DFT results

AgGa2Hf [P4/mmm, #123]
functional: DFT-r2SCAN
ε2^inter(0.5 eV): 23
ε2^inter(0.75 eV): 22
ε2^inter(1 eV): 20
ε2^inter(1.25 eV): 21
ε2^inter(1.5 eV): 21
ε2^inter(2 eV): 25

CaLaGa2 [Amm2]
functional: DFT-r2SCAN
remark: metallic, and in good metals electrons carry most of the heat
B/G ratio: 1.65
speed of longitudinal sound waves: 4.20 km/s
sound velocity vT (shear mode): 2.43 km/s
Debye-averaged speed of sound: 2.70 km/s
θD: 267 K
κph,min: 0.56 W/mK

AgF5Te [Pnma, #62]
functional: r²SCAN+rVV10
hole effective mass along [001]: 3.2 m₀

HfNi2Al5 [I4/mmm]
functional: DFT-r2SCAN
bulk modulus B0: 135 GPa

Yb3Zn11 [Immm, #71]
functional: DFT-r2SCAN
elastic constant C11: 143 GPa
elastic constant C12: 61.4 GPa
elastic constant C13: 26.0 GPa
elastic constant C22: 100 GPa
elastic constant C23: 52.6 GPa
elastic constant C33: 132 GPa

Al3Ga4 [C2/m, #12]
functional: DFT-r2SCAN
average atomic basin volume of gallium from Bader analysis: 19.9 Å^3
average atomic basin volume of aluminum from Bader analysis: 14.4 Å^3

Zr2FeP [Amm2]
functional: DFT-r2SCAN
zirconium 4d occupation number per atom: 3.2
DOS-weighted average of E − EF over occupied Zr 4d states: -2.28 eV
iron 3d occupation number per atom: 6.8
DOS-weighted average of E − EF over occupied Fe 3d states: -2.32 eV
phosphorus 3p occupation number per atom: 3.8
DOS-weighted average of E − EF over occupied P 3p states: -4.43 eV

C12H11Cl2MnN5O [Cc, #9]
functional: r²SCAN+rVV10
magnetization M: 0.16 μB per atom

AsCa2MgP [Cmc21, #36]
functional: DFT-r2SCAN
bulk modulus B0: 51 GPa

Ge2Na2Se6Zn [I4/mcm, #140]
functional: r²SCAN+rVV10
modulus of rigidity (G): 12.9 GPa
tensile modulus: 32.4 GPa
Poisson coefficient: 0.26
mass per unit volume: 4.32 g cm⁻³
K: 21.2 GPa
AU: 1.8
lab value: density 4.303 g/cm³ (tetragonal, X-ray density)

Ag2F11La [Ibam, #72]
functional: DFT-r2SCAN
formation energy: -1.87 eV per atom

Al2HfO5 [Cmcm, #63]
functional: DFT-r2SCAN
absolute value of eQV_zz/h at the hafnium nucleus: 484 MHz
max. NQR freq. (Hf): 102 MHz

NaBaFeCmO6 [F-43m, #216]
functional: DFT-HSE06
computed energy band gap: 0.07 eV

Zr2NbPt [P4/mmm]
functional: DFT-r2SCAN
ε2^inter(0.5 eV): 114
ε2^inter(0.75 eV): 63
ε2^inter(1 eV): 45
ε2^inter(1.25 eV): 39
ε2^inter(1.5 eV): 36
ε2^inter(2 eV): 25

FePtRh6 [P-6m2, #187]
functional: DFT-r2SCAN
formation energy: -0.04 eV per atom

LaNb3O12Sr3 [R3, #146]
functional: DFT-r2SCAN
lanthanum 5d occupation number per atom: 1.1
mean energy of the filled lanthanum 5d states measured from the valence band edge: -2.41 eV
lanthanum 4f occupation number per atom: 0.2
mean energy of the filled lanthanum 4f states measured from the valence band edge: -1.43 eV
niobium 4d occupation number per atom: 2.6
mean energy of the filled niobium 4d states measured from the valence band edge: -3.19 eV

Sc2Rh4ZnAl [P4/mmm]
functional: DFT-r2SCAN
average atomic basin volume of scandium from Bader analysis: 9.3 Å^3
average atomic basin volume of rhodium from Bader analysis: 20.1 Å^3
average atomic basin volume of zinc from Bader analysis: 12.2 Å^3
average atomic basin volume of aluminum from Bader analysis: 7.1 Å^3

La2S2Se [Immm, #71]
functional: r²SCAN + SOC
valence-band spin-splitting energy: 0.00 meV
spin-splitting parameter α of the valence band: 0.00 eV Å
conduction-band spin splitting Δc: 0.00 meV
spin-splitting parameter α of the conduction band: 0.00 eV Å

AgCr2MgO8 [C2/m, #12]
functional: DFT-HSE06
largest sphere-integrated Ag moment magnitude: 0.51 Bohr magnetons

GaMg5 [Amm2, #38]
functional: DFT-r2SCAN
mean net atomic charge of Ga from Bader analysis: -2.35 e

HNpO [R-3m, #166]
functional: r²SCAN shifted to the HSE06 gap
computed excess of the optical onset over the energy gap: 0.06 eV
optical absorption edge at 10 μm⁻¹ (direct transitions only): 1.98 eV
589 nm absorption coefficient due to k-conserving transitions: 21 per μm
maximum theoretical PV efficiency for a 0.5-micrometer-thick absorber (direct absorption only): 23.6 %

C3H8BrNPd [P21/c]
functional: DFT-HSE06
computed energy band gap: 4.35 eV

CsF12In3Tl2 [R-3m, #166]
functional: DFT-r2SCAN
Vzz at the Cs nucleus: 5.04 ×10²¹ V/m²
EFG asymmetry (Cs): 0.00
absolute value of eQV_zz/h at the cesium nucleus: 0.418 MHz
max. NQR freq. (Cs): 0.090 MHz
Vzz at the Tl nucleus: -14.7 ×10²¹ V/m²
EFG asymmetry (Tl): 0.00

AgCa2Cu3Ge4 [P-4m2, #115]
functional: DFT-r2SCAN
DOS(EF): 0.35 per eV per atom